tetragonal Sc3TiIr4 [P4/mmm], neutral vacant iridium site (next to 6 Ir, 4 Sc and 4 Ti), 32-atom supercell, elemental reference states
functional: PET-OMat-S (machine-learned potential)
ΔE_f: 2.10 eV